First-principles data

PBEsol gives tetragonal Sr2TiPbO6 (space group P4/mmm, no. 123) a polycrystalline shear modulus in the Voigt-Reuss-Hill approximation of 81.52 GPa, a Young's modulus (Voigt–Reuss–Hill average) of 206.7 GPa, a c11 of 283.9 GPa, a c12 of 83.14 GPa and a c13 of 79.60 GPa.
PBEsol predicts that cubic Mg2Pb (space group Fm-3m, no. 225) has a polycrystalline shear modulus in the Voigt-Reuss-Hill approximation of 22.57 GPa, a Young's modulus (Voigt–Reuss–Hill average) of 56.70 GPa, a c11 of 64.82 GPa, a c12 of 25.67 GPa, a c44 of 24.83 GPa and a νH of 0.256. In the lab, it shows a shear modulus of 28.3 GPa, a Young's modulus of 68.2 GPa, a C11 of 71.7 GPa, a C12 of 22.1 GPa, a C44 of 30.9 GPa and a Poisson's ratio of 0.21.